DFT results

| Compound | Symmetry | Theory | Result |
|---|---|---|---|
| PtIn2 | Fm-3m | r²SCAN | interband ε2 (3 eV) 12; interband ε2 (5 eV) 3.8 |
| Ca₅Ni₂As | I4/mcm, no. 140 | r²SCAN | quadrupole coupling size (As) 24.1 MHz; highest NQR line (As) 12.1 MHz |
| BaY2In3 | P4/mmm | r²SCAN | permittivity at 633 nm (ε1) -2.2; permittivity at 633 nm (ε2) 20 |
| Ca2AgF6 | P42/mnm | r²SCAN | largest spin moment within a sphere 0.60 μB; best other order less best altermagnet -3.1 meV per magnetic atom |
| C₁₁H₁₀Br₂O₂ | P1̄, no. 2 | r2SCAN+rVV10 | mean electron mass 6.60 m_e |
| MgPt₅Sb | P4/mmm, no. 123 | r²SCAN | electrons per atom (filled shells, Pt 5d) 9.1; band centre from the Fermi level (filled shells, Pt 5d) -3.15 eV; electrons per atom (filled shells, Sb 5s) 1.6; band centre from the Fermi level (filled shells, Sb 5s) -10.42 eV; electrons per atom (filled shells, Sb 5p) 3.3; band centre from the Fermi level (filled shells, Sb 5p) -4.57 eV |
| ScPdPt | Cmcm, no. 63 | r²SCAN | mean Bader charge (Sc) 1.71 e; mean Bader charge (Pd) -0.45 e; mean Bader charge (Pt) -1.26 e |
| Ir₅Sn₆Bi | I4mm, no. 107 | r²SCAN | resistivity times mean free path along worst axis 91.3 ×10⁻¹⁶ Ω m² |